Calculated properties

## GaAs (F-43m) with Sb on 6.25% of the As sites (1.4×10²¹ cm⁻³), periodic array of neutral dopants, at the undoped r2SCAN lattice
r2SCAN results
mean lattice strain Δa/a on cell relaxation: 0.531 %
Δa/a per unit doping concentration: 3.86 Å^3

## Si, (Se(Si)–Se(Si)) defect complex, charge +1, spin 1/2, about D3d symmetry, nucleus: Se with 3 Si at 2.40 Å, part of the defect, 2.4 Å from the atom with the most spin, mean of 2 alike
DD-PBE0 on HSE06 geometries results
remark: probably depends on the cell's size; sensitive to the k-mesh; the isotropic part lacks core polarization
isotropic ⁷⁷Se hyperfine coupling constant: 571 MHz
⁷⁷Se anisotropic HFCC A_dip (A∥ = A_iso + 2A_dip): 3.88 MHz

## BN (F-43m), recoiling N atom, bonded to 4 B, 184-atom cell at 0 K, kicked along [0.32 -0.48 1], 26° from pointing at a bonded neighbour, on a line that passes 0.6 Å from the N atom 4.4 Å ahead, one trajectory after a recoil of 56.3 eV
HSE06 on r2SCAN geometries results
remark: not checked against measurements
excess potential energy ΔE_pot over the pristine lattice at the trajectory's highest-energy snapshot: 47.16 eV

## antipolar Pbca-Hf₀.₅Zr₀.₅O₂ with 6.25% of the host cations replaced by magnesium and 12.5% by tantalum, unstressed, disorder represented by a single Hf₁₃Zr₁₃Ta₄Mg₂O₆₄ quasirandom cell
LDA results
remark: not checked against measurements
smallest pseudocubic lattice constant: 4.943 Å
middle pseudocubic lattice parameter: 4.997 Å
longest pseudocubic lattice constant: 5.170 Å

## rhombohedral perovskite LaAlO₃, V(Al), net magnetization 1 μB (q = 0), 0 μB (q = -1)
r2SCAN results
remark: the same atoms are lower as another defect; one charge is never the lowest (negative U); the spin is unsure; from an extrapolated curve; such barriers missed their lab check, and real ones can be far lower
Marcus electron-capture barrier, q = 0: 1.70 eV
height of the crossing point above the initial-state minimum in the configuration coordinate diagram, hole capture at q = -1: 0.07 eV
Marcus barrier height for hole trapping at the defect with charge -1: 0.10 eV

## amorphous In-Ga oxide (In:Ga = 1:5), Ga atom (bonded to 4 O; 3.83 Å from the defect) at an O vacancy with one H 2.2 Å away (charge -1; as H on metal; the missing O was bonded to 3 Ga; the metals nearest to the vacant site are Ga at 1.5 Å, Ga at 1.6 Å, Ga at 2.2 Å, In at 3.2 Å and Ga at 3.4 Å)
LAK on r2SCAN geometries results
remark: such values missed their lab check; a learned potential made the glass; metals trap two of the electrons, and in HSE06 such forms are almost never as stable as charge +1
⁷¹Ga quadrupole coupling constant (C_Q): 18.5 MHz

## a free-standing (110) film of 8 cation layers cut from cubic (fluorite, Fm-3m) CeO2, with 2 NH3 taken up on each face per 42 Å² cell
one-shot HSE06 on r2SCAN+rVV10 orbitals and geometries results
remark: not checked against measurements; sensitive to the arrangement of H; the k-mesh can miss a band edge
average ionization potential of the two surfaces: 4.78 eV

## amorphous Ga-Zn oxide (Ga:Zn = 5:1), O atom (neighbours Ga at 1.82 Å (which has 4 O), Ga at 1.91 Å (5 O), Ga at 2.01 Å (6 O)), defect-free, quenched sample 7, 1 eV broadening, energy scale calibrated to ZnO's measured peak
r2SCAN with half a core hole results
remark: not checked against measurements; a learned potential made the glass
O K-edge absorption intensity at the top of peak 1 of 3 (as a cross section): 1.00 Mb
cross section at the 2nd of 3 maxima in the O K-edge NEXAFS: 1.10 Mb
absolute height of the 3rd of 3 oxygen K-edge absorption peaks: 1.14 Mb